Computed values

compound	symmetry	case	functional	remark	E_rel (reference: P-6m2 ordering, 0% unlike pairs) [meV/atom]
Ba2Cu2BiAs	P-6m2	P-6m2-type order, 50% pairs of dissimilar atoms	DFT (LDA)	doubtful: it includes the strain energy of another functional's geometry	-15.20